low-cristobalite SiO2(101) (single-silanol coverage: 4.9 nm⁻²), band of the skeletal bend at CH bonded to two C and Ru (mixed with the antisymmetric Ru-C stretch of CH bonded to two C and Ru; the lower in wavenumber of 2 such; 2 modes per cell) at the reacting site before the step O-Ru(C5H5)* + H2O + H2O → O-Ru(OH)* + CpH + H2O (earlier: RuCp2 binds at O-H and loses Cp as CpH), supercell cross-section 1.6 nm²
functional: r2SCAN+rVV10
remark: such values missed their lab check in r2SCAN+rVV10
harmonic wave number of the lowest-energy mode in the band: 577 cm^-1
harmonic vibrational frequency of the band's highest mode: 587 cm^-1